{"compound": "Sc2InAlO6", "space_group": "P-6m2", "method": "r²SCAN", "mean electron mass [m_e]": 0.60}
{"compound": "Cd5S2SeTe2", "space_group": "I-4m2", "system": "+1.2% uniaxial strain parallel to [001]", "method": "GGA-PBE", "mean transverse strain [%]": -0.470}
{"compound": "Zn8S7Se", "space_group": "Fmm2", "method": "rev-vdW-DF2", "volume [Å³/atom]": 19.0}
{"compound": "Sc4InN5", "space_group": "R-3m", "system": "biaxially strained by -3% in the (0001) plane", "method": "PET-MAD-S 1.6 (machine-learned potential)", "energy relative to the unstrained cell [meV/atom]": 32.54, "mean in-plane stress, positive in tension [GPa]": -15.91}
{"compound": "Ba2SbVO6", "space_group": "Fm-3m", "method": "PET-OMat-S (machine-learned potential)", "lowest optical phonon at the zone centre (negative if imaginary) [cm⁻¹]": 118.1}
{"compound": "BaPbTi2O6", "space_group": "Imm2", "method": "GGA-PBEsol", "volume [Å³/atom]": 12.6}
{"compound": "Cu2CdSnTe2S2", "space_group": "Fmm2", "system": "biaxially strained by +1% in the (001) plane", "method": "AM05", "volume [Å³/atom]": 25.3}
{"compound": "Ga5P2As2Sb", "space_group": "Cm", "method": "GGA-PBEsol", "hole mass (harmonic mean over directions) [m_e]": 0.104}